Computed values

PET-OMat-S (machine-learned potential) run on SnInZn3Se2 (R-3m) (remark: without LO-TO splitting) finished: highest Γ-point phonon frequency = 184 1/cm